Calculated properties

[r2SCAN] La2PdAs (lanthanum palladium arsenide) in Cmcm, No. 63, neutral Pd-on-As antisite defect (PdAs), simulation box of 32 atoms: average outward displacement of the defect's nearest neighbors = 0.004 Å, maximum host-atom displacement Δr_max = 0.074 Å
[r2SCAN] Cr-Ru-Al compound CrRu3Al2 in Cmmm, No. 65: formation enthalpy = -0.50 eV/atom
[PBEsol] Ru-Al compound RuAl2 in I4/mmm, No. 139, Al-site Ge (GeAl), 1 out of 32: ΔE_sub = 0.69 eV
[r2SCAN] Ti-Nb-Mo compound Ti2NbMo5 in I4/mmm, No. 139, neutral Mo-on-Nb antisite defect (MoNb), 32-atom supercell, referenced to the pure elements: formation energy = -0.09 eV
[PBEsol+U] V2AgO6 (vanadium silver oxide) in P-1, No. 2: largest local spin magnetic moment μ_spin = 0.409 Bohr magnetons
[DD-RSH-CAM] Cs2TaSI5 in I4mm, Br substituting for S, 1 in 4: computed E_LUMO − E_HOMO = 2.029 eV, net spin magnetic moment per cell = 1 Bohr magnetons, largest local spin magnetic moment μ_spin = 0.763 Bohr magnetons
[r2SCAN] molybdenum hemicarbide in Pbcn, No. 60, C-site Si (SiC), 12.5% Si doping: a-axis length = 4.769 Å, b lattice parameter = 6.103 Å, lattice constant c = 5.343 Å, ⟨dNN⟩ (dopant site, 6-fold coordination) = 2.336 Å, ΔV/V (per-atom volumes) = 4.075 %
[r2SCAN+D4] potassium tribromide in R-3m, No. 166, neutral Br monovacancy (VBr) (2-fold site), simulation box of 32 atoms: net spin magnetic moment per cell = 0.998 Bohr magnetons, largest local spin magnetic moment μ_spin = 0.298 Bohr magnetons
[PBEsol] BaAgCrTe3 in P21/m (remark: doubtful: the gap is so narrow that the bands may be crossed or inverted): computed band gap Eg = 0.10 eV
[r2SCAN+D3(BJ)-ATM] Mg4ZnSn3 in P4/mmm, (110) surface, 9.1 Å film (remark: doubtful): DOS near EF (about ±0.2 eV) = 0.251 states/eV per atom
[BEEF-vdW] Sr2FeO3Br in P4/nmm, sheet, 2 layers: DOS near EF (about ±0.2 eV) = 0.286 states/eV per atom, spin polarization ratio near the Fermi energy = -70.86 %, largest local spin magnetic moment μ_spin = 3.663 Bohr magnetons
[LDA] rubidium hexafluoridobromate(V) in R-3m, No. 166, (11-20) surface plane, 3.9 Å thick layer (remark: doubtful: it includes the strain energy of another functional's geometry): specific surface energy = 0.13 J/m^2
[PBEsol] Au3In3BiSb2 (gold indium bismuth antimonide) in P3m1, No. 156 (remark: doubtful): DOS near EF (about ±0.4 eV) = 0.431 states/eV per atom
[r2SCAN+SOC] Ba-Cu-Zn compound BaCuZn2 in R-3m, No. 166, (11-20) surface plane, 4.3 Å thick layer: vacuum work function = 2.80 eV
[r2SCAN] WInO4 (tungsten indium oxide) in Cmmm, No. 65, (010) surface plane, 14.1 Å thick layer: computed band gap Eg = 0.00 eV
[HSE06] Mn2FeB2 in P4/mbm, (101) surface, 5.1 Å film: magnetic moment per atom = 1.68 μ_B/atom
[LAK] In2Ga2AlN5 (indium gallium aluminum nitride) in Cm, No. 8: computed max. energy gap near EF = 1.533 eV, computed E_LUMO − E_HOMO = 1.533 eV
[PBEsol+DMFT] Sc-Zr-Co compound Sc2ZrCo3 in P4/mmm, No. 123: computed band gap Eg = 0.00 eV
[r2SCAN+rVV10] AsCr2PS8 in Cm, No. 8 (remark: doubtful): effective mass of electrons = 0.59 m_0
[r2SCAN] CoAgSb2 (cobalt silver antimonide) in P-3m1, No. 164: DOS near EF (about ±0.4 eV) = 0.612 states/eV per atom
[r2SCAN] CsLiMgS2 (cesium lithium magnesium sulfide) in C2/m, No. 12, S-site P (PS) (5-fold site), 1 out of 12: net spin magnetic moment per cell = 1 Bohr magnetons, largest local spin magnetic moment μ_spin = 0.507 Bohr magnetons
[LDA] ordered PtSe1.6Te0.4 in P3m1, No. 156: DOS near EF (about ±0.4 eV) = 0.343 states/eV per atom
[PBEsol] Ti-Nb compound Ti4Nb3 in I4/mmm, No. 139, (001) surface plane, 11.1 Å thick layer: computed band gap Eg = 0.00 eV
[HISS] WRu2 in C2/c: DOS near EF (about ±0.4 eV) = 0.476 states/eV per atom
[PET-OMAD-S (machine-learned potential)] CsPbTlCl6 (cesium lead thallium chloride) in P312, No. 149, (11-20) surface plane, 10.8 Å thick layer: specific surface energy = 0.10 J/m^2
[r2SCAN] Ta-Mo compound Ta7Mo in R-3m, No. 166, (11-20) surface plane, 9.2 Å thick layer: mean NN distance = 2.716 Å, z_max − z_min of the slab's atomic positions = 6.835 Å, smallest interatomic separation = 2.679 Å
[PBEsol] BaZnSi in P63/mmc: DOS near EF (about ±0.2 eV) = 0.349 states/eV per atom
[r2SCAN] IrRh4, (110) film, about 8 Å thick ({210} on the underlying cubic axes), with Cu for the outermost Rh: DOS near EF (about ±0.2 eV) = 1.166 states/eV per atom
[SevenNet-0 (machine-learned potential)] MgCd7Te8 in R3m, Sb substituting for Te (site 2 of 8), 1 in 24: ΔE_sub = 0.79 eV
[r2SCAN+SOC] AlHf2N MAX phase in P63/mmc, No. 194: DOS near EF (about ±0.4 eV) = 0.327 states/eV per atom
[HSE06] SrTcO3 in C2/m, (001) surface, 8.2 Å film: specific surface energy = 1.02 J/m^2
[r2SCAN] La-Rh-Sn compound LaRhSn2 in Cmcm, No. 63, (100) surface plane, 9.0 Å thick layer: DOS near EF (about ±0.2 eV) = 0.679 states/eV per atom